the gas-phase dissociative ionization e⁻ + InH3(OMe2) → InH2(OMe2)⁺ + H + 2 e⁻ was studied in ωB97M-V//ωB97X-D3(BJ) (remark: not checked against measurements), where its thermochemical threshold energy at 0 K equals 8.70 eV.